Computed values

* KNb3O10Sr2 [P4/mmm, tetragonal]: r²SCAN (remark: doubtful) directional harmonic mean hole mass ⟨1/m_h*⟩⁻¹ 2.210 mₑ
* Ag2AlInPt2Ti2 [P-4m2, tetragonal]: HSE atomic volume 16.3 Å3/atom
* InGa2BAs4 [R3m]: r²SCAN lattice constant a 3.940 Å, c-axis lattice parameter 39.08 Å, ρ_calc 5.355 g/cm3, avg. NN distance r_NN 2.341 Å, shortest bond length from In to its first coordination sphere 2.539 Å, longest In–neighbour distance in the first coordination sphere 2.612 Å
* GaOSc3 [P63/mmc, hexagonal]: r²SCAN lattice constant a 6.126 Å, c-axis lattice parameter 5.100 Å, ρ_calc 4.420 g/cm3, avg. NN distance r_NN 2.371 Å
* CaRuSn [P4/nmm, tetragonal]: r²SCAN ρ_calc 6.064 g/cm3, avg. NN distance r_NN 2.790 Å, lattice constant a 4.554 Å, c-axis lattice parameter 6.862 Å, mean Ca-site bond distance (CN = 10) 3.225 Å
* delafossite CuLaO2: PET-OMAD-S (machine-learned potential) lowest optical phonon frequency at Γ (imaginary shown as negative) 101.1 cm^-1
* Fe2GeMn4Si [P-4m2, tetragonal], 4 GPa: GGA-PBEsol (remark: doubtful) average DOS within approximately ±0.2 eV of the Fermi level 0.384 states/eV per atom, spin polarisation near the Fermi level 62.76 %, maximum local spin moment 2.306 μ_B
* MoNi4 [R-3m, rhombohedral]: BEEF-vdW spin polarisation near the Fermi level -56.50 %, maximum local spin moment 0.608 μ_B
* ordered Hf0.5Ti0.5Ni3 [Cmmm, orthorhombic]: SevenNet-0 (machine-learned potential) (remark: without LO-TO splitting) top zone-centre optical mode 261 cm^-1
* CoMnZn4 [P4/mmm, tetragonal]: r²SCAN (remark: doubtful) atomic volume 13.4 Å3/atom
* Mg2Cd2ZnTe5 [I-4m2]: PET-MAD-S 1.6 (machine-learned potential) stiffness matrix element C44 19.90 GPa, Poisson's ratio (Voigt–Reuss–Hill average) 0.332, polycrystalline P-wave velocity 3.429 km s⁻¹, transverse acoustic velocity v_T in polycrystalline form 1.719 km s⁻¹, elastic-constant Debye temperature T_D 178.7 K
* CsO8P2Rb2Sc [P-3m1, trigonal]: HSE lowest optical phonon frequency at Γ (imaginary shown as negative) 45.93 cm^-1
* Ge2LaPtSn [I4mm, tetragonal]: DFT-LDA atomic volume 21.1 Å3/atom
* Br6NiSr [R-3m, rhombohedral]: GGA-PBEsol lowest optical phonon frequency at Γ (imaginary shown as negative) -38.02 cm^-1
* AlCuHfNi [F-43m, cubic], using the HfPdNiAl cell parameters: GGA-PBEsol net magnetization 0.00 μ_B/atom
* CsLiTe [P-6m2, hexagonal]: GGA-PBEsol (remark: doubtful) n_e − n_o 0.035